Task: estimate the r2SCAN meta-GGA result for Ti2ReHg [P4/mmm, tetragonal].
Answer: EFG tensor eigenvalue V_zz for Hg -4.14 ×10²¹ V/m², EFG asymmetry parameter η at the Hg site 0.00, Hg quadrupolar coupling magnitude 38.8 MHz and position of the highest-frequency peak in the mercury NQR spectrum 19.4 MHz

Task: estimate the r²SCAN + spin-orbit coupling result for SrPt4P6 [C2/c, monoclinic] (remark: The undoped crystal's own electrons and holes change the coefficient by 10 μV/K or more up to 10¹⁸ per cm³ at 600 K and up to 10¹⁹ at 900 K, and the second set's often at heavier doping and lower temperature too. Those values, of which some even have their sign reversed, hang on the gap, and on giving electrons and holes the same relaxation time. r2SCAN usually makes a gap too narrow. HSE06 gives these bands a gap of 0.84 eV).
Answer: intrinsic thermopower along the third most conductive direction at 900 K -6 uV/K

Task: estimate the r²SCAN with HSE06 band edges result for an Y-on-Cd substitution (Y_Cd) in rocksalt cadmium oxide (optimal growth conditions for forming the defect) (remark: further charges may be stable; Its formation energy is below zero at every Fermi level, so either the crystal takes up this defect in bulk, or a competing phase that would limit it isn't listed).
Answer: defect formation energy ΔH_D,q (q = 0, E_F = E_V) -1.00 eV

Task: estimate the r²SCAN + spin-orbit coupling result for MnPdAs [Pnma, orthorhombic].
Answer: m_orb(Mn) for M ∥ b 0.008 μB and m_L(Mn) with spins along the c direction 0.008 μB